Calculated properties

When an O atom (neighbours Ga at 1.89 Å (which has 4 O), Zn at 1.92 Å (3 O), Zn at 2.06 Å (4 O), Zn at 2.29 Å (4 O); 2.72 Å from the defect) at an O vacancy (charge +2; the missing O was bonded to 1 Ga and 3 Zn; nearest metals Zn at 2.0 Å, Zn at 2.4 Å, Zn at 2.6 Å, Ga at 2.6 Å and Zn at 3.0 Å) in amorphous Ga-Zn mixed oxide with a molar Ga-to-Zn ratio of 1:5 (spectral broadening 1 eV, measured ZnO peak used as the energy calibration standard) is calculated with r2SCAN with a full core hole (remark: such values missed their lab check; a learned potential made the glass), the onset of the O K-edge absorption (where the cross-section reaches 0.25 Mb) is 532.19 eV, the centroid of the O K-edge absorption (over 528 to 548 eV) is 538.31 eV, the peak energy of the O K-edge absorption (1st of 3 peaks) is 534.1 eV, the peak energy of the O K-edge absorption (2nd of 3 peaks) is 537.2 eV and the peak energy of the O K-edge absorption (3rd of 3 peaks) is 543.5 eV.
We ran DFT-HSE06 on the H interstitial neighboring a Hf atom occupying an Al lattice site in w-AlN (energetically preferred configuration in each charge state) (remark: the pair may not be bound; not checked against measurements) and found that its transition level above the valence band top at a hydrostatic volume change of -1.5% (+2/0) is 2.389 eV, its transition level above the valence band top at a hydrostatic volume change of +1.5% (+2/0) is 2.373 eV, its transition level above the valence band top at -2% biaxial strain in the (001) plane (+2/0) is 2.527 eV, its transition level above the valence band top at +2% biaxial strain in the (001) plane (+2/0) is 2.227 eV, its transition level above the valence band top at -1% strain under uniaxial stress along [100] in the most favourable orientation (+2/0) is 2.404 eV and its transition level above the valence band top at +1% strain under uniaxial stress along [100] in the most favourable orientation (+2/0) is 2.349 eV.